First-principles data

Si2TaTi (P-6m2), (11-20) surface plane, film 4.4 angstroms in thickness by PBEsol => WF 3.59 eV
TaSi2C3 (P3m1), (11-20) surface, 4.7 Å film by PBEsol => surface formation energy 2.37 J m⁻²
MnFe2Ni3 (P2/m), (001) surface, 6.1 Å film by PBEsol => calculated band gap E_g 0.00 eV
Hg3Zn2SeTe4 (R3m) by MACE-MPA-0 (machine-learned potential) => bulk modulus B 39 GPa
CoNiAsSb (P3m1) by SevenNet-l3i5 (machine-learned potential) => E_form -0.23 eV atom⁻¹
Al5As5Ga3Sb3 (Cm) by PET-OMat-S+D3(BJ) (machine-learned potential) => bulk modulus B 62 GPa
rutile F2Zn (P4_2/mnm), (110) surface plane, film 13.6 angstroms in thickness by PBE => surface formation energy 0.37 J m⁻²
Ge2Pt3Zn3 (Pm), In_{Zn} center (next to 5 Pt and 1 Zn), on 1 of 12 sublattice sites by PBEsol => a-axis length 5.730 angstrom, b 3.555 angstrom, cell parameter along the c axis 6.255 angstrom, mean distance between the dopant and its 6 nearest neighbours 2.735 angstrom, volume change per atom 1.972 %
white tin (Sn), (101) surface plane, film 22.7 angstroms in thickness by LDA => surface formation energy 0.61 J m⁻² [experimental value: Sn (I41/amd): mean surface energy 0.68 J/m² (solid at melting point)]
purple plague (Al2Au) by SevenNet-l3i5 (machine-learned potential) => Hill shear modulus 20.96 GPa, modulus of elasticity (Hill average) 58.87 GPa, elastic stiffness coefficient c11 124.0 GPa, elastic stiffness coefficient c12 92.07 GPa, elastic stiffness coefficient c44 25.17 GPa, Poisson's ratio ν_H in the Hill approximation 0.405
ordered Si0.5Ge0.5 (P-6m2), (11-20) surface plane, 7.8 Å film with H-terminated surfaces by GLLB-SC => calculated band gap E_g 2.27 eV [experimental value: Si0.5Ge0.5 (alloy, amorphous): optical gap 1.45 eV (film, hydrogenated a-Si,Ge:H, about 50 at.% Ge, glow discharge, Tauc plot)]
NiSb2 (Pnnm), (010) surface, 15.9 Å film by r2SCAN => WF 4.58 eV